Computed values

With optB88-vdW//rev-vdW-DF2, we obtain for the reaction Ru(EtCp)(dmpd)* → Ru(EtCp)* + dmpd* on Ru(0001) precovered with 7.5 NH per nm² (1.59 nm² cell, dmpd: 2,4-dimethylpentadienyl) (remark: the same calculation in rev-vdW-DF2 missed its lab check on clean surfaces' barriers; the layer has a lower arrangement that the search missed; DFT didn't follow the whole path; it binds differently on the clean surface; the clean surface's value is doubtful) a transition-state energy relative to that on the clean surface, both referenced to the gas phase of 1.38 eV.